Computed values

With r2SCAN+rVV10, we obtain for InSn4Te5 (space group R-3m, #166) a L* of 88, an a* of 0.00, a CIELAB b* (+ yellow, − blue) of 5 and a colour coordinate C* (CIELAB) of 5.

Calculations on Cs2Ba2TeO6 (space group C2/m) with DFT-r2SCAN yield an electron mass 11° off the [101] direction of 0.45 m_0, an electron mass parallel to the b-axis of 0.54 m_0 and an electron mass 6° off the [10−1] direction of 0.63 m_0.

Calculations on LiSr2Fe2N3 (space group C2/c, #15) with DFT-r2SCAN yield a Pugh's ratio B/G of 1.77, a vl of 5.48 km s⁻¹, a speed of sound (transverse waves) of 3.11 km s⁻¹, an average acoustic velocity of 3.46 km s⁻¹, a Debye temperature θD of 415 K and an amorphous limit of the lattice thermal conductivity of 1.1 W/mK.

Calculations on MgMo6S8 (space group R-3) with DFT-r2SCAN yield a Mo 4d PDOS at EF (states/eV/Mo atom) of 1.02 and a S 3p PDOS at EF (states/eV/S atom) of 0.32.